ScY3O6 (Cmc21), yttrium-site zirconium, 8b (0.2 0.39 0.05), allowed μi giving the lowest defect E_form
functional: r2SCAN with HSE06 band edges
defect formation energy at the valence band maximum (q = +1): -3.97 eV
defect formation energy at the valence band maximum (q = 0): 0.53 eV
defect formation energy at the valence band maximum (q = -1): 5.81 eV

double perovskite barium magnesium tungstate, magnesium-site cobalt
functional: r2SCAN with HSE06 band edges
remark: further charges may be stable
unpaired electron count at charge +3: 2
unpaired electron count at charge +1: 4
unpaired electron count at charge 0: 3
unpaired electron count at charge -1: 2

GeAsTe3 (0001) surface (P-31m), outermost layer 3 Te, subsurface Ge, from the bulk band edges
functional: HSE06
electron affinity: 4.26 eV

SrGe2O5 (100) surface (C2/c), outermost layer O, subsurface O and SrGe2O
functional: r2SCAN
outward relaxation of surface O atoms relative to the slab center: -0.16 Å

Cr3S4-type Ti2FeS4 (100) surface, outermost layer half a plane of Fe, subsurface S
functional: r2SCAN
atom-projected moment m of the Fe atoms closest to the surface: 2.89 μ_B
atom-projected moment m of the Ti atoms closest to the surface: 0.47 μ_B

Ni7Si8 (10-1) surface (P2/m), outermost layer half a plane of Ni, subsurface Ni2Si2
functional: r2SCAN
electron work function: 4.43 eV

Mg4P6N12S (I-43m), Li on Mg's site
functional: r2SCAN with HSE06 band edges
remark: further charges may be stable
E_ZPL (electron capture, initial charge 0): 4.88 eV
Franck-Condon shift dFC for capture of an electron by a center of charge 0: 0.98 eV
mean phonon energy of the q → q − 1 electron-capture transition with q = 0: 48 meV
Huang–Rhys factor S (lower bound, electron capture, q = 0): 20.6
classical NMP barrier (e⁻ capture, initial charge state 0): 3.88 eV
free-to-bound emission peak (radiative electron capture, initial q = 0): 3.90 eV

Te0.359W0.641S2 (R3m), random substitutional alloy
functional: r2SCAN+rVV10
remark: The cell didn't keep the structure that is given, since its atoms moved up to 0.9 Å from their sites, so its values are those of a distorted form
mixing enthalpy ΔH_mix: 126.9 meV/atom
regular-solution interaction parameter: 1.655 eV per shared site
ρ: 6.02 g/cm^3
relative volume deviation from Vegard's law: 4.0 %